Calculated properties

- hydrogenated amorphous silicon carbonitride (SiCN:H) with 39% H (modelled as Si36N22C28H54), reaction Si-N + H2 → Si-H + H-N of one molecule with one Si-N bond, at one 1.77 Å bond picked as typical, with the attacked Si bonded to 1 N and 3 C, and the leaving N to 3 Si at angles of 113° and 119° to the bond: r2SCAN+rVV10 (remark: this method missed its lab check on reaction energies; the glass is a bond-switching model) reaction Gibbs energy at 25 °C and 1 bar partial pressure of each gas 1.78 eV, reaction Gibbs energy at 400 °C and 1 bar partial pressure of each gas 2.25 eV, reaction Gibbs energy at 900 °C and 1 bar partial pressure of each gas 2.88 eV
- amorphous-phase SiO$_2$, reaction Si-O + H2O → Si-OH + H-O of one molecule with one Si-O bond, one bond selected for low E$_{TS}$, r = 1.61 Å, CN(attacked Si) = 4 O, CN(leaving O) = 2 Si, θ(Si–O–Si) = 132°: r2SCAN+rVV10 (remark: this method missed its lab check on reaction energies; a learned potential made the glass) reaction Gibbs energy at 25 °C and 1 bar partial pressure of each gas 0.06 eV, reaction Gibbs energy at 400 °C and 1 bar partial pressure of each gas 0.67 eV, reaction Gibbs energy at 900 °C and 1 bar partial pressure of each gas 1.43 eV
- a-SiC:H with 42 at.% H (modeled as Si$_{40}$C$_{44}$H$_{60}$), reaction Si-Si + H2O → Si-OH + H-Si of one molecule with one Si-Si bond, single representative site, bond length 2.4 Å, nearest neighbors 1 H, 1 C and 2 Si for the attacked Si and 3 C and 1 Si for the leaving Si, whose other bonds lie at 89°, 111° and 119° to the breaking bond: r2SCAN+rVV10 (remark: this method missed its lab check on reaction energies; the glass is a bond-switching model) reaction Gibbs energy at 25 °C and 1 bar partial pressure of each gas 0.66 eV, reaction Gibbs energy at 400 °C and 1 bar partial pressure of each gas 1.31 eV, reaction Gibbs energy at 900 °C and 1 bar partial pressure of each gas 2.14 eV